formula	system	theory	remark	result
clean (100) surface of TiN	reaction CCTBA → Co2(CO)5(C6H10)* + CO* (CCTBA = dicobalt hexacarbonyl tert-butylacetylene) at a full inhibitor layer of butanethiol (bound by BuSH → C4H9S* + ½ H2; 5.6 per nm²), cell footprint 1.78 nm²	optB88-vdW//r2SCAN+rVV10	not checked against measurements; from a constrained structure, not a true saddle; its electronic state is in doubt; the reference layer relaxed to a lower form	ΔE‡ (from the adsorbed state) 6.65 eV
a-HfO2 with a surface OH coverage of 6.7 per nm²	reaction C4H11O3Si* + H* → C4H10 + H2O3Si* at a full inhibitor layer of butyltrihydroxysilane (bound by Si(nBu)(OH)3 + OH* → SiC4H11O3* + H2O; 4.2 per nm²), cell footprint 1.19 nm²	ωB97M-V//r2SCAN+rVV10	r2SCAN+rVV10 missed its lab check on layers' densities and losses; a higher saddle may lie on the way; one patch of a glass that a learned potential made; other bonds change too	energy barrier 3.29 eV